When the gas-phase reaction HfCl4 + cyclo[CH2SiH2CH2SiH2] → Hf(CH2SiH2CH2SiH2Cl)Cl3 (second reactant: a molecular model of a carbosilane ring of two Si; surface modeled: a low-k organosilicate) is calculated with ωB97X-D3(BJ) (remark: the new group bends back onto the metal, which a surface may not allow; the bond is only partly broken in the product), the reaction entropy ΔSr (298 K, 1 bar) is -156.4 J/(mol K) and the ZPE correction to ΔH_rxn is 4.8 kJ mol⁻¹.
When the bimolecular gas-phase exchange IrF6 + BH3 → IrHF5 + BH2F is calculated with ωB97X-D3(BJ), the reaction entropy ΔSr (298 K, 1 bar) is 46.6 J/(mol K) and the ZPE correction to ΔH_rxn is 2.9 kJ mol⁻¹.